Sc<sub>3</sub>AgIr<sub>2</sub> [#164] by GGA-PBEsol → formation energy -0.78 eV/atom
BaAuPb3 [I4mm] by AM05 → formation energy -0.36 eV/atom
Sn<sub>2</sub>Cd<sub>3</sub>S<sub>2</sub>Te<sub>3</sub> [#166] by rVV10 (remark: doubtful: it includes the strain energy of another functional's geometry) → formation energy -0.35 eV/atom
WMoN<sub>2</sub> [#156] by PET-MAD-S 1.6 (machine-learned potential) → formation energy -0.21 eV/atom
LiAgCu [#156] by HSE → formation energy 0.00 eV/atom
TaNbB<sub>4</sub> [#51], 2/2 SL by r2SCAN+rVV10 → formation energy -0.73 eV/atom
TiSiO<sub>4</sub> [#82] by DFT-LDA (remark: doubtful: it includes the strain energy of another functional's geometry) → formation energy -3.10 eV/atom
TiMnRhSn [#216] by RPA@r2SCAN → formation energy -0.53 eV/atom
Co<sub>2</sub>In<sub>2</sub>Ge [#164] by RPA@r2SCAN → formation energy -0.02 eV/atom
CuYIn [#194] by DFT-LDA → formation energy -0.44 eV/atom
CuAl<sub>2</sub>AsTe<sub>2</sub> [#119] by DFT-LDA → formation energy -0.31 eV/atom
InTi2Mo [P4/mmm] by PET-OMat-S (machine-learned potential) → formation energy -0.25 eV/atom
WCu<sub>2</sub> [#191] by DFT-LDA → formation energy 0.35 eV/atom
NbAu [#67] by PET-MAD-S 1.6 (machine-learned potential) → formation energy -0.12 eV/atom
TiCuB [#63] by BEEF-vdW → formation energy -0.58 eV/atom
Ca<sub>2</sub>HgGe [#225] by HSE → formation energy -0.60 eV/atom
K2PbBiSb [Ima2] by GGA-PBEsol → formation energy -0.18 eV/atom
InGa<sub>5</sub>As<sub>5</sub>Sb [#156] by DFT-LDA → formation energy -0.23 eV/atom
CsSbTe<sub>2</sub> [#160] by r2SCAN+D4 → formation energy -0.60 eV/atom
ZrSi4C2Ge3 [Imm2] by r²SCAN → formation energy 0.08 eV/atom
ZnLuGaSe<sub>2</sub>STe [#1] by r²SCAN → formation energy -1.04 eV/atom
ZrTa3Si4Te4 [I4mm] by r2SCAN+D3(BJ) → formation energy -0.56 eV/atom
PbB<sub>2</sub>ZrS<sub>6</sub> [#148] by GGA-PBEsol → formation energy -0.70 eV/atom
YPt<sub>3</sub>B<sub>2</sub> [#191] by RPA@r2SCAN → formation energy -0.58 eV/atom
CdZn<sub>4</sub>S<sub>5</sub> [#160] by HSE → formation energy -0.92 eV/atom
Ti<sub>2</sub>Co<sub>3</sub>Al [#123] by RPA@PBEsol (remark: doubtful: it includes the strain energy of another functional's geometry) → formation energy -0.41 eV/atom
Ga<sub>5</sub>AlAs<sub>2</sub>Sb<sub>4</sub> [#156] by revTPSS (remark: doubtful: it includes the strain energy of another functional's geometry) → formation energy -0.14 eV/atom
CaMgZnAl [#216] by LAK → formation energy -0.13 eV/atom
KLiAgVTe4 [I-4] by r²SCAN → formation energy -0.57 eV/atom
WRu<sub>3</sub> [#59] by HSE (remark: doubtful: it includes the strain energy of another functional's geometry) → formation energy -0.06 eV/atom
MgCuZn2Se4 [I-42m] by AM05 (remark: doubtful: it includes the strain energy of another functional's geometry) → formation energy -0.59 eV/atom
Cs<sub>2</sub>MgH<sub>4</sub> [#139] by r²SCAN → formation energy -0.33 eV/atom